MgNi2Al (space group Fm-3m), neutral C interstitial, 32-atom cell / PBEsol / electronic density of states near the Fermi level (within about 0.4 eV): 0.475 states/eV per atom